DFT results

With rev-vdW-DF2, we obtain for Mo₄S₂SeTe₅ (P3m1) (uniaxial [112̄0] strain of +2%, laterally clamped) a mean nearest-neighbour distance of 2.600 angstrom, a minimum first-shell distance around Se of 2.551 angstrom and a distance from Se to its farthest first-shell neighbor of 2.564 angstrom.
With DFT (LDA), we obtain for Hg₃S₂Se (P3m1) (fixed Cd₃S₂Se cell) a mean nearest-neighbour distance of 2.505 angstrom and a mean bond length between the Hg site and its 4 nearest neighbours of 2.526 angstrom.